Computed values

Calculations on Th7Ru3 (P63mc) with r2SCAN yield a G of 23.8 GPa, a Young's modulus of elasticity of 64.8 GPa, a ν of 0.36, a ρ_calc of 11.8 g cm⁻³, a modulus of hydrostatic compression of 77.4 GPa and a universal anisotropy index (5G_V/GR + KV/KR − 6) of 0.08.
With r2SCAN+U, we obtain for FeTiTaO6 (P42nm) a G of 109 GPa, a Young's modulus of elasticity of 281 GPa, a ν of 0.29, a ρ_calc of 6.44 g cm⁻³, a modulus of hydrostatic compression of 224 GPa and a universal anisotropy index (5G_V/GR + KV/KR − 6) of 1.3.
Calculations on Cu2ZnSnSe4 (I-42m) with r2SCAN yield a G of 26.6 GPa, a Young's modulus of elasticity of 70.2 GPa, a ν of 0.32, a ρ_calc of 5.63 g cm⁻³, a modulus of hydrostatic compression of 64.2 GPa and a universal anisotropy index (5G_V/GR + KV/KR − 6) of 0.89. When it is measured, the density is 5.67 g/cm³ (stannite, 298 K).
With r2SCAN+U, we obtain for MgFe(CO3)2 (P-1) a G of 54.3 GPa, a Young's modulus of elasticity of 142 GPa, a ν of 0.30, a ρ_calc of 3.49 g cm⁻³, a modulus of hydrostatic compression of 116 GPa and a universal anisotropy index (5G_V/GR + KV/KR − 6) of 0.99. In experiments on MgFe(CO3)2 (pistomesite, R-3c), the density is 3.42 g/cm³ (single crystal).